With SevenNet-0 (machine-learned potential), we obtain for BaSnBiTaO6 [No. 8] a ΔE_f of -2.19 eV per atom. With PBEsol, we obtain for LuNbSe4 [C2/c] an elastic-constant Debye temperature T_D of 238.3 K. With PBEsol, we obtain for NbV3O10 [Pm] a calculated bandgap energy of 1.44 eV. With MS-PBEl, we obtain for ZrZnCu [No. 187] a ΔE_f of -0.26 eV per atom. Calculations on MgSnCl6 [No. 148] with r²SCAN yield a directionally averaged hole effective mass (harmonic mean) of 1.095 mₑ. With LDA, we obtain for Ca4SeTe3 [No. 65] (remark: doubtful) a m_e* of 0.35 mₑ. With rVV10, we obtain for Sb3AlSe2S2Te2 [No. 8] (remark: doubtful) a m_e* of 0.21 mₑ. With HSE06, we obtain for NaCuAsO4 [No. 82] (remark: doubtful) a directionally averaged hole effective mass (harmonic mean) of 3.396 mₑ. Calculations on KBaSb [No. 216] with RPA@r2SCAN yield a ΔE_f of -0.92 eV per atom. With PET-OMat-S (machine-learned potential), we obtain for LiBaInSb2 [No. 119] (remark: without LO-TO splitting) a maximum zone-center phonon frequency (no LO-TO splitting) of 270 cm⁻¹. With LDA, we obtain for Mg4GaSn [No. 123] (remark: doubtful: it includes the strain energy of another functional's geometry) a ΔE_f of -0.15 eV per atom. Calculations on Ba3OTe2 [No. 164] with HSE06 yield a calculated direct gap E_g,dir of 2.477 eV.